Zr3MoN6 in Cmc2_1 / r²SCAN / shear elastic modulus: 80 GPa / Young's modulus (Y): 211 GPa